Calculated properties

formula	space group	case	functional	result
ilmenite-type MgGeO3	R-3, #148	under uniaxial strain of +1.5% in the [11-20] direction	rigid-ion Morse (force field)	energy difference ΔE with respect to the unstrained lattice 2.067 meV atom⁻¹; σ (uniaxial, tension positive) 4.449 GPa
Hf1 N6 Ti4 Zr1	C2, #5	under +2.25% shear between [001] and [010]	PET-OMat-S (machine-learned potential)	energy difference ΔE with respect to the unstrained lattice 2.256 meV atom⁻¹; shearing stress 3.101 GPa
S2 Sn1	Fd-3m, #227	under uniaxial strain of +2% in the [110] direction	revTPSS	energy difference ΔE with respect to the unstrained lattice 1.896 meV atom⁻¹; σ (uniaxial, tension positive) 1.278 GPa
Br3 P1	P63, #173	under biaxial strain of -0.5% in the (0001) plane	r²SCAN+D3(BJ)	energy difference ΔE with respect to the unstrained lattice 0.080 meV atom⁻¹; average in-plane stress (tensile positive) -0.053 GPa
rock-salt TaC	Fm-3m, #225	under uniaxial strain of -3% in the [111] direction	PET-OMat-S (machine-learned potential)	energy difference ΔE with respect to the unstrained lattice 11.21 meV atom⁻¹; σ (uniaxial, tension positive) -10.90 GPa
Sb2O3	Pccn	+1% biaxial strain in the (010) plane	MACE-MPA-0 (machine-learned potential)	energy difference ΔE with respect to the unstrained lattice 0.619 meV atom⁻¹; average in-plane stress (tensile positive) 0.517 GPa
O6 Pb2 Ti1 Zr1	P4mm, #99	under biaxial strain of -1.2% in the (110) plane	PET-MAD-S 1.6+D3(BJ) (machine-learned potential)	energy difference ΔE with respect to the unstrained lattice 2.477 meV atom⁻¹; average in-plane stress (tensile positive) -2.606 GPa
Ta2NbN3	R32	+1.6% biaxial strain in the (10-10) plane	SevenNet-l3i5 (machine-learned potential)	energy difference ΔE with respect to the unstrained lattice 12.25 meV atom⁻¹; average in-plane stress (tensile positive) 11.05 GPa